First-principles data

[WC] CuPt-ordered In2SbAs(11-20) surface, 4.4 Å thick layer: specific surface energy = 0.4 J/m2
[PBE] ZrTiO4 [P21], (100) surface, 14.5 Å film (remark: doubtful: it includes the strain energy of another functional's geometry): specific surface energy = 1.2 J/m2
[r2SCAN] MgYAg(10-10) surface [No. 189], 6.5 Å thick layer: specific surface energy = 1.2 J/m2
[SevenNet-l3i5 (machine-learned potential)] Li2Mg(1 0 0) surface [No. 63], 4.9 Å thick layer: specific surface energy = 0.4 J/m2
[PBE] LiBC(11-20) surface [No. 194], 4.1 Å thick layer: specific surface energy = 3.0 J/m2
[PET-MAD-S 1.6 (machine-learned potential)] CaF2(0 0 1) surface [No. 62], 13.9 Å thick layer: specific surface energy = 0.7 J/m2 [experiment: CaF2 (fluorite, Fm-3m): surface energy = 0.45 J/m² (controlled cleavage)]
[PBE] GaAlSb2 [R3m], (11-20) surface, 6.6 Å film: specific surface energy = 0.5 J/m2
[PET-OMAD-S (machine-learned potential)] AgInSn(11-20) surface [No. 156], 3.5 Å thick layer: specific surface energy = 0.6 J/m2
[MACE-MPA-0 (machine-learned potential)] CdSiAs2(11-20) surface [No. 160], 8.2 Å thick layer: specific surface energy = 0.2 J/m2
[LDA] LiF(0 0 1) surface, 9.8 Å thick layer: specific surface energy = 0.5 J/m2 [experiment: LiF (Fm-3m): surface energy = 0.34 J/m² (experimental)]
[PBE] cubic CdSe(1 1 0) surface [No. 216], 11.0 Å thick layer: specific surface energy = 0.3 J/m2
[BKS (force field)] stishovite (SiO2) [No. 136], (1 0 0) facet, 8.4 Å thick layer: specific surface energy = 3.0 J/m2 [experiment: SiO2 (phase not stated): mean surface energy = 0.287 J/m² (surface free energy in vacuo)]
[PBE] TiSiC2(11-20) surface [No. 156], 8.0 Å thick layer: specific surface energy = 1.9 J/m2
[r2SCAN] SbSe3 [P4/mmm], (100) surface, 11.6 Å film (remark: doubtful: it includes the strain energy of another functional's geometry): specific surface energy = 0.1 J/m2
[MACE-MPA-0 (machine-learned potential)] hexagonal close-packed Re(11-20) surface, 8.3 Å thick layer: specific surface energy = 3.2 J/m2
[BLYP] rock-salt ScC [Fm-3m], (001) surface, 13.9 Å film (remark: doubtful: it includes the strain energy of another functional's geometry): specific surface energy = 1.1 J/m2
[LDA] AlB2-type ZrB2(11-20) surface, 4.7 Å thick layer (remark: doubtful: it includes the strain energy of another functional's geometry): specific surface energy = 3.8 J/m2
[PET-MAD-S 1.6+D3(BJ) (machine-learned potential)] Ga2AlAsSb2(1 0 0) surface [No. 44], 6.4 Å thick layer: specific surface energy = 0.8 J/m2
[LDA] NiAl(10-10) surface [No. 166], 8.7 Å thick layer (remark: doubtful: it includes the strain energy of another functional's geometry): specific surface energy = 1.6 J/m2
[PBEsol] LiSbO3(11-20) surface [No. 148], 5.2 Å thick layer: specific surface energy = 1.0 J/m2
[vdW-DF-cx] CoCu(11-20) surface [No. 187], 7.5 Å thick layer (remark: doubtful: it includes the strain energy of another functional's geometry): specific surface energy = 2.6 J/m2
[PET-MAD-S 1.6 (machine-learned potential)] trigonal Te(0001) surface, 7.9 Å thick layer: specific surface energy = 0.5 J/m2
[PET-MAD-S 1.6 (machine-learned potential)] LiInTe2(11-20) surface [No. 156], 6.8 Å thick layer: specific surface energy = 0.3 J/m2
[PET-MAD-S 1.6 (machine-learned potential)] TaNbN2(1 0 0) surface [No. 44], 5.9 Å thick layer: specific surface energy = 3.3 J/m2